compound  space group  method  result
FrSeF6  R-3m  r²SCAN  average Fr Bader charge 0.98 e; average Se Bader charge 2.78 e; average F Bader charge -0.63 e
SrAuAl  P63/mmc  r²SCAN  daylight transmittance of a 10 nm film 51 %; hyperbolic window width 0.00 eV; ⟨ε2^inter⟩ (800–2500 nm) 15
NaTl₂MnCl₅  Cmc2₁, no. 36  r2SCAN+U+rVV10  Vzz(Na) -1.14 ×10²¹ V/m²; asymmetry parameter η of the Na EFG tensor 0.45; size of the Na NMR quadrupolar coupling CQ 2.86 MHz; highest Na NQR frequency 1.48 MHz; Vzz(Mn) 1.86 ×10²¹ V/m²; asymmetry parameter η of the Mn EFG tensor 0.63
LaTi₂O₅  Pmmn, no. 59  r2SCAN+U  logarithmic volume derivative of the magnetic moment 0.24; K 52.9 GPa